With PBEsol, we obtain for a Cd atom occupying an Ag lattice site (site 2 of 5) in trigonal Sn3Ag5Pd4 [P3m1, #156] (1-in-20 replacement) a DOS near E_F (about ±0.4 eV) of 0.392 states/eV per atom.
Calculations on a neutral vacant Al site (site 4 of 5) in tetragonal Al7AgCa2 [P4mm, #99] (supercell of 40 atoms) with LDA yield a DOS near E_F (about ±0.4 eV) of 0.311 states/eV per atom.
Calculations on a neutral vacant Pd site in rhombohedral CuNi2PdSc4 [R-3m, #166] (supercell of 32 atoms) with r2SCAN yield a DOS near E_F (about ±0.4 eV) of 0.684 states/eV per atom.
With r2SCAN+D3(BJ)-ATM, we obtain for neutral Al on the vanadium site in hexagonal AlV2N [P6_3/mmc, #194] (supercell of 32 atoms) a DOS near E_F (about ±0.4 eV) of 0.649 states/eV per atom.
Calculations on a neutral vacant Pd site (next to 4 La and 8 Pd) in tetragonal BiPd6La [P4/mmm, #123] (supercell of 32 atoms) with HLE17 yield a DOS near E_F (about ±0.4 eV) of 0.492 states/eV per atom.
Calculations on a neutral Hf vacancy (site 3 of 3) in Hf5ZrN5 [C2/m] (33-atom cell) with optPBE-vdW yield a DOS near E_F (about ±0.4 eV) of 0.358 states/eV per atom.
With OFR2, we obtain for triclinic In2Sb2Se3Te3 [P1, #1] a DOS near E_F (about ±0.4 eV) of 0.279 states/eV per atom.
Calculations on Br substituting for S (site 2 of 3) in Cu3SbS4 [Pmn21] (1 in 16) with HSE06 yield a DOS near E_F (about ±0.4 eV) of 0.279 states/eV per atom.
Calculations on In substituting for Bi in La3CoBi [R-3m] (1 in 7) with r2SCAN+SOC yield a DOS near E_F (about ±0.4 eV) of 0.843 states/eV per atom.
With PBEsol, we obtain for a neutral Zr-on-Mn antisite in Na2MnZrSe4 [P2/m] (32-atom cell) (remark: not the ground state; doubtful: the moment doesn't fit the electron count, so bands are partly filled on this k-mesh) a DOS near E_F (about ±0.4 eV) of 0.293 states/eV per atom, a spin polarization around the Fermi energy of -12.51 %, a total spin magnetic moment of the cell of 14.04 μ_B and a max. atomic spin moment m_s of 4.291 μ_B.
With PBEsol, we obtain for a Cd atom occupying an Ag lattice site in tetragonal AgCo3Ti8 [P4/mmm, #123] (1-in-4 replacement) a DOS near E_F (about ±0.4 eV) of 0.883 states/eV per atom, a spin polarization around the Fermi energy of 0.59 % and a max. atomic spin moment m_s of 0.377 μ_B.
Calculations on a neutral Sn-on-Au antisite in TiAu2Sn [P4/mmm] (32-atom cell) with r2SCAN yield a DOS near E_F (about ±0.4 eV) of 0.600 states/eV per atom.
With r2SCAN, we obtain for a Pt atom occupying an Ir lattice site (6-fold site) in monoclinic Pd2Ir7La3 [C2/m, #12] (1-in-21 replacement) a DOS near E_F (about ±0.4 eV) of 0.724 states/eV per atom.
Calculations on monoclinic Al4Au3Pd [Cc, #9] with BEEF-vdW yield a DOS near E_F (about ±0.4 eV) of 0.227 states/eV per atom.
Calculations on an In atom occupying an Al lattice site in B2 cobalt aluminide (1-in-16 replacement) with PBEsol yield a DOS near E_F (about ±0.4 eV) of 0.523 states/eV per atom.
Calculations on a Bi atom occupying an Al lattice site in purple plague (AuAl2) [Fm-3m, #225] (1-in-32 replacement) with r2SCAN+SOC yield a DOS near E_F (about ±0.4 eV) of 0.287 states/eV per atom.
Calculations on a neutral vacant O site in tetragonal SnLa2CaO [P4/mmm, #123] (supercell of 30 atoms) with SG4 yield a DOS near E_F (about ±0.4 eV) of 0.802 states/eV per atom.
With r2SCAN+rVV10, we obtain for orthorhombic Pt3Co2La [Cmmm, #65] a DOS near E_F (about ±0.4 eV) of 0.570 states/eV per atom, a spin polarization around the Fermi energy of -48.41 % and a max. atomic spin moment m_s of 2.085 μ_B.
Calculations on Ti substituting for Nb in Nb2Cr3Fe [R-3m] (1 in 8) with PBEsol yield a DOS near E_F (about ±0.4 eV) of 1.311 states/eV per atom, a spin polarization around the Fermi energy of 5.24 %, a total spin magnetic moment of the cell of 3.979 μ_B and a max. atomic spin moment m_s of 0.823 μ_B.
Calculations on neutral Ga on the Se site in monoclinic GaIn4Te3Se2 [C2/m, #12] (supercell of 30 atoms) with HSE06 yield a DOS near E_F (about ±0.4 eV) of 0.310 states/eV per atom.
With r2SCAN+rVV10, we obtain for a neutral vacant S site (site 1 of 2) in rhombohedral In3Se2S2 [R3m, #160] (supercell of 28 atoms) a DOS near E_F (about ±0.4 eV) of 0.220 states/eV per atom.
With SCAN+rVV10, we obtain for B substituting for C (next to 3 Ta and 3 Zr) in Zr2TaC2N [P3m1] (1 in 8) a DOS near E_F (about ±0.4 eV) of 0.246 states/eV per atom.
With r2SCAN, we obtain for a neutral interstitial C atom in tetragonal NiZr4Ge [I422, #97] (supercell of 24 atoms) a DOS near E_F (about ±0.4 eV) of 0.951 states/eV per atom.
Calculations on a neutral Al vacancy (site 2 of 4) in Sc3HfAl8 [Cm] (36-atom cell) with PBEsol yield a DOS near E_F (about ±0.4 eV) of 0.599 states/eV per atom.
Calculations on a neutral La vacancy (next to 4 Cl and 2 In) in La4InCl5 [C2/m] (30-atom cell) with r2SCAN yield a DOS near E_F (about ±0.4 eV) of 0.435 states/eV per atom.
With LDA, we obtain for neutral Rh on the La site in rhombohedral AuRh3La2 [R-3m, #166] (supercell of 24 atoms) a DOS near E_F (about ±0.4 eV) of 0.789 states/eV per atom.
With r2SCAN+rVV10, we obtain for orthorhombic Rh4RuV3 [Amm2, #38] (remark: doubtful: a missing or small moment may come from starting with too little spin, or none) a DOS near E_F (about ±0.4 eV) of 0.954 states/eV per atom.
With r2SCAN+rVV10+SOC, we obtain for Ca3Pt2In3 [P31m] a DOS near E_F (about ±0.4 eV) of 0.524 states/eV per atom.
Calculations on a Pt atom occupying a Pd lattice site (site 1 of 3) in tetragonal ZnPd8Mg2 [P4/mmm, #123] (1-in-32 replacement) with optPBE-vdW yield a DOS near E_F (about ±0.4 eV) of 0.727 states/eV per atom.
With PBEsol, we obtain for monoclinic Mo2V9 [C2/m, #12] a DOS near E_F (about ±0.4 eV) of 1.327 states/eV per atom.
With r2SCAN, we obtain for a Ge atom occupying a Ga lattice site (site 3 of 3) in monoclinic Ga5Rh6Sc [C2/m, #12] (1-in-15 replacement) a DOS near E_F (about ±0.4 eV) of 0.407 states/eV per atom.
With TASK, we obtain for HfTi4NbN6 [Pm] a DOS near E_F (about ±0.4 eV) of 0.377 states/eV per atom.